Computed values

| Crystal | Space group | System | Theory | Remark | Result |
|---|---|---|---|---|---|
| Nb6WIr | Amm2, #38 | substitutional tin on the niobium site (Sn_{Nb}) (site 2 of 4), dopant: Sn, 8.33% | PBEsol | - | DOS within ~0.4 eV of E_F 0.756 states/eV per atom |
| CaPd12Sn3 | P4/mmm | - | r2SCAN+SOC | - | DOS within ~0.4 eV of E_F 0.492 states/eV per atom |
| RhNiAl2 | P4/mmm, #123 | substitutional germanium on the aluminum site (Ge_{Al}) (site 1 of 2), substitution level 1/12 | HSE06 | - | DOS within ~0.4 eV of E_F 0.380 states/eV per atom |
| Sc6CuSe2 | P-62m | - | PBEsol | - | DOS within ~0.4 eV of E_F 1.127 states/eV per atom; Hill-averaged shear modulus G_H 48.43 GPa; Young's modulus (Voigt–Reuss–Hill average) 121.6 GPa; C11 143.8 GPa; C12 63.26 GPa; C13 52.13 GPa |
| ScPt2Ag | I4/mmm, #139 | neutral platinum vacancy (V_{Pt}), 32-atom host supercell | PBEsol | - | DOS within ~0.4 eV of E_F 0.386 states/eV per atom |
| G-phase MnAl12 | - | substitutional cobalt on the aluminum site (Co_{Al}), dopant: Co, 4.17% | LDA | - | DOS within ~0.4 eV of E_F 0.457 states/eV per atom |
| V4AuSiC2 | P-6m2, #187 | - | HSE06 | - | DOS within ~0.4 eV of E_F 0.476 states/eV per atom |
| Mn5FeCo6 | Cmmm, #65 | - | PBEsol | - | DOS within ~0.4 eV of E_F 0.846 states/eV per atom; spin polarisation in the vicinity of the Fermi level 62.95 %; Hill-averaged shear modulus G_H 115.0 GPa; Young's modulus (Voigt–Reuss–Hill average) 294.8 GPa; maximum spin magnetic moment on a single atom 2.774 Bohr magnetons; Poisson's ratio from the Hill-averaged bulk and shear moduli 0.281 |
| TiMo2Ge6 | C222, #21 | - | HSE06 | - | DOS within ~0.4 eV of E_F 0.260 states/eV per atom |
| TiHf2NbTe8 | P1, #1 | substitutional phosphorus on the tellurium site (P_{Te}) (site 8 of 8), substitution level 1/16 | SCAN+rVV10 | - | DOS within ~0.4 eV of E_F 0.370 states/eV per atom |
| CrRh3 | P-6m2 | Cu substituting for Rh (next to 3 Cr and 9 Rh), 1 in 27 | HISS | doubtful: the cell isn't fully relaxed | DOS within ~0.4 eV of E_F 0.640 states/eV per atom |
| Ir5Rh3 | P4/mmm, #123 | substitutional silver on the rhodium site (Ag_{Rh}) (site 2 of 2), dopant: Ag, 16.7% | PBEsol | - | DOS within ~0.4 eV of E_F 1.110 states/eV per atom |